* gallium arsenide, gold at the gallium position (AuGa), q = +1, S = 3/2, approximately C_3v symmetry: DD-PBE0 on HSE06 geometries (remark: the ground state is unsure) sum of As atomic spin populations 2.17 electrons, sum of Au atomic spin populations 0.41 electrons, sum of Ga atomic spin populations 0.42 electrons